Simulation summary

cubic ZnPt3O4 (space group No. 218), (211) surface by DFT-r2SCAN => surface energy 1.01 J/m2